Calculated properties

When CO* dissociation to C* and O* on Mo(110) at a precoverage of 7.1 CO nm⁻² (surface cell area 1.12 nm²) is calculated with harmonic transition-state theory on rev-vdW-DF2 (remark: this method missed its lab check on clean surfaces' barriers; the barrier may be too high, as the path starts above the reactants' lowest state; any barrier to entering the layer is left out), the decadic logarithm of the reactive sticking coefficient at 300 °C in the absence of blocking by the layer is -0.2.